monoclinic ZrWS4 [P2/m, #10]
functional: rVV10
atomic volume: 20.4 Å³/atom

monoclinic LaGaSe2 [P2_1, #4], under 1 GPa
functional: r2SCAN
atomic volume: 24.8 Å³/atom